Ag4Zn5 (I4/mmm)
functional: OFR2
computed energy gap: 0.0 eV

YSc5P6 (C2/m)
functional: HSE06
computed energy gap: 0.0 eV

Pd2Au4In3 (C2/c)
functional: HSE06
computed energy gap: 0.0 eV

Ca5Au2 (C2/c), (001) surface, 3.8 Å film
functional: TASK
computed energy gap: 0.0 eV

MgZnPbMnO6 (R3)
functional: DD-RSH-CAM
computed energy gap: 2.7 eV

AuZn (P213), (001) surface, 10.0 Å film
functional: HSE06
computed energy gap: 0.0 eV
observed: bulk AuZn (CsCl type, Pm-3m): band gap 0 eV (a metal, no gap)

ZrMnGe, (001) thin film, ca. 14 Å thick, in the ordered crystal's own setting, outermost Zr sites occupied by Ti
functional: PBEsol+DMFT
computed energy gap: 0.0 eV

PtSnS (Pca21), (100) surface, 6.1 Å thick layer
functional: HSE06
computed energy gap: 1.5 eV